Computed values

SrLaSi4N7 [P63mc]
functional: HSE06
calculated band gap: 3.66 eV

BaCoSe2O6 [No. 62]
functional: HSE06
calculated band gap: 4.44 eV

C30H24N6 [P-1]
functional: HSE06
calculated band gap: 2.54 eV

EuBe2B2O6 [No. 70]
functional: HSE06
calculated band gap: 3.81 eV